First-principles data

GaAl2BAs4 in P-42m (-1.2% (001) biaxial strain) was studied in DFT-PBEsol, where its volume per atom equals 20.0 Å³ per atom.

Mo3ReS5Te3 in P3m1 was studied in rev-vdW-DF2, where its volume per atom equals 20.0 Å³ per atom.

Nb3HfO8 in Immm was studied in DFT (LDA), where its volume per atom equals 11.7 Å³ per atom.

Within DFT (LDA), FeBN2 in P-3m1 (at a pressure of 8 GPa) is found to have a volume per atom of 8.4 Å³ per atom.